Computed values

compound & symmetry & functional & result \\
\hline
Ca4Pd2CuAgP4 & Imm2 & r²SCAN & mean nearest-neighbour (NN) distance of silver for a coordination number of 3 2.451 Å \\
CuAgC8N6 & Cm & HSE06+D3 & mean nearest-neighbour (NN) distance of silver for a coordination number of 3 2.202 Å; mean nearest-neighbour (NN) distance of copper for a coordination number of 3 1.914 Å \\